First-principles data

cubic Nb3Te(110)/tetragonal Si3Ge(112) [diamond structure (110)] interface; r2SCAN+rVV10 (remark: this method failed a lab check: work of separation); W_sep: 4.60 J/m^2
Pt3Sn(111) on V2O5(001) (shcherbinaite structure); r2SCAN+rVV10 (remark: this method failed a lab check: a work of adhesion's change between two substrates); W_sep: 0.73 J/m^2; min(W_sep, 2γ_metal): 0.73 J/m^2; contact angle: 125 °